At the TM level, As incorporated on the Si sublattice (6-fold site) in ScIr6Si4 (P-6m2) (1 in 12) shows a density of states within about 0.4 eV of the Fermi energy of 0.348 states/eV per atom. According to r2SCAN+D3(BJ), Cl incorporated on the C sublattice in 211 MAX phase vanadium aluminum carbide (1 in 8) has a density of states within about 0.4 eV of the Fermi energy of 0.563 states/eV per atom. According to DFT-PBEsol, Sr2MnAsO6 (I4/m) has a lattice parameter a of 5.387 Å and a unit-cell parameter c of 7.733 Å. At the N12 level, a neutral Zn-site vacancy (12-fold site) in MgCu3Zn9 (P-1) (26-atom cell, from the pure elements) (remark: doubtful: it includes the strain energy of another functional's geometry) shows a defect formation enthalpy ΔH_f of 0.8 eV. According to DFT-HSE06, Mn incorporated on the Zr sublattice (next to 4 Hf and 8 Zr) in MgHfZr6 (P4/mmm) (1 in 24) has a density of states within about 0.4 eV of the Fermi energy of 0.900 states/eV per atom, a DOS spin polarization near E_F of 1.06 % and a highest spin magnetic moment among all atomic sites of 4.479 Bohr magnetons. According to DFT-r2SCAN, Nb incorporated on the Ru sublattice in BaSrRu2O6 (I-42m) (1 in 6) has a density of states within about 0.4 eV of the Fermi energy of 0.276 states/eV per atom, a DOS spin polarization near E_F of -78.84 %, a total spin magnetic moment of the cell of 9.001 Bohr magnetons and a highest spin magnetic moment among all atomic sites of 1.170 Bohr magnetons. At the v2-sregTM level, a (10-10)-oriented film of Ca6AuSb2 (about 14 Å thick (on the ordered crystal's own axes), with Sr for the outermost Ca) shows a density of states within about 0.2 eV of the Fermi energy of 0.458 states/eV per atom. According to PET-OMat-S (machine-learned potential), a neutral S-site vacancy (site 1 of 3) in Zn7S5Se2 (Imm2) (28-atom cell, from the pure elements) has a defect formation enthalpy ΔH_f of 3.5 eV.